DFT results

[DD-RSH-CAM with spin-orbit coupling] trigonal HgTaO3 (P-31m): calculated E_gap = 4.29 eV
[HSE06 hybrid DFT] orthorhombic ordered InI0.5Br0.5 (Pmmn): calculated E_gap = 1.29 eV
[r2SCAN meta-GGA] orthorhombic U2WRuB8 (Amm2), spin polarisation off: calculated E_gap = 0.00 eV
[HSE06 hybrid DFT] SbPS4 (P-1): calculated E_gap = 2.58 eV
[HSE06 hybrid DFT] Li2SiN2 (I-42d): calculated E_gap = 5.79 eV
[r2SCAN+rVV10] TlReO4 (Pnma): calculated E_gap = 3.56 eV
[HSE06+D3] monoclinic PbHg2SeS2 (C2): calculated E_gap = 1.72 eV
[r2SCAN meta-GGA] rhombohedral Sr4PtO6 (R-3c): calculated E_gap = 2.66 eV
[HSE06 hybrid DFT] orthorhombic rubidium auride (RbAu) (Cmcm): calculated E_gap = 0.19 eV
[HSE06 hybrid DFT] BiCuBr (R-3m): calculated E_gap = 0.68 eV
[HSE06 hybrid DFT] orthorhombic ordered Sn0.5Ge0.5S (Pmn2_1): calculated E_gap = 1.20 eV
[HSE06 hybrid DFT] orthorhombic niobium oxytrichloride (NbOCl3) (Pna2_1): calculated E_gap = 3.69 eV
[HSE06 hybrid DFT] Ge3TeF6 (P1): calculated E_gap = 2.49 eV
[r2SCAN meta-GGA] hexagonal Ti2B2N (P6_3/mmc): calculated E_gap = 0.00 eV
[HSE06+D3] CaBe2As2 (P-3m1): calculated E_gap = 1.17 eV
[r2SCAN meta-GGA] KLi2P (Pmmn): calculated E_gap = 1.45 eV